DFT results

[LDA] Ba2S3Sr(10-10) (No. 164), film 7.6 angstroms in thickness: CBM depth below vacuum = 3.01 eV
[r²SCAN] GaIn7S3Se5, Ge-on-In substitution (GeIn) (site 1 of 7) in a sheet, 1/14 substitution (remark: doubtful): electron work function = 4.48 eV